Computed values

Formula	Symmetry	Method	Remark	Result
WMoO6	P21/c	DFT (r2SCAN)	-	cell volume per atom 13 Å3/atom
RuRe3Ti5	I4mm	DFT (r2SCAN)	the magnetic order is undecided	highest magnetic moment on any atom 0.53 μ_B; Js 0.11 T; absolute value of the spin polarization at EF 8 %; energy by which FM order is favored over the best competing order 1 meV per magnetic atom